{"compound": "Sc2ZrTiCo4", "space_group": "P4/mmm, no. 123", "system": "(100) biaxial strain, ε = +1.2%", "method": "MACE-MPA-0 (machine-learned potential)", "energy relative to the unstrained cell [meV/atom]": 2.521, "mean in-plane stress, positive in tension [GPa]": 2.221}
{"compound": "FeGaI6", "space_group": "Cm, no. 8", "system": "at p = 0.5 GPa", "method": "rev-vdW-DF2", "volume [Å³ per atom]": 39.7}